LiMn2Hg (#225) by r²SCAN → shear modulus 24 GPa, modulus of elasticity 64 GPa
Be3ScN3 (P63/mmc) by HSE06 → calculated band-gap energy 2.5 eV